Simulation summary

## monoclinic cerium neodymium bromide (CeNdBr5) [P21/m]
HSE06 results
remark: 4f levels left out
calculated energy band gap: 0.73 eV

## tetragonal lanthanum magnesium palladium germanide (La2MgPd3Ge4) [P-4m2]
r2SCAN results
calculated energy band gap: 0.00 eV

## rhombohedral potassium thallium lead bromide (K3Tl3PbBr8) [R-3m]
HSE06 results
calculated energy band gap: 4.19 eV

## orthorhombic calcium lanthanum silver sulfide (CaLaAgS3) [Pnma]
HSE06 results
calculated energy band gap: 2.63 eV